Calculated properties

DFT-PBEsol gives cubic NiTi₂ in Fd3̄m, No. 227 (-1.2% uniaxial deformation along [001]) a density of states within about 0.4 eV of the Fermi energy of 1.461 states/eV per atom, an E_strained − E_unstrained of 0.808 meV per atom and an axial stress under uniaxial loading (tensile positive) of -1.335 GPa. DFT-r2SCAN gives C15 Al₂Y (remark: without LO-TO splitting) a maximum zone-center phonon frequency (no LO-TO splitting) of 392 cm⁻¹.